First-principles data

a free-standing (011) film of 8 cation layers cut from polar orthorhombic (Pca21) Hf0.5Zr0.5O2, polar axis c, Hf and Zr in alternate planes, with 1 × (O replaced by NH) on each face per 37 Å² cell; r²SCAN+rVV10 (remark: not checked against measurements; it may have no barrier to the lower form; only metastable); layer-resolved ECoN, cation layer 1 from the positive (P+) polar surface: 5.3; layer-resolved ECoN, cation layer 2 from the positive (P+) polar surface: 6.5; layer-resolved ECoN, cation layer 3 from the positive (P+) polar surface: 6.4; layer-resolved ECoN, cation layer 4 from the positive (P+) polar surface: 6.2; layer-resolved ECoN, cation layer 5 from the positive (P+) polar surface: 6.6; layer-resolved ECoN, cation layer 6 from the positive (P+) polar surface: 6.8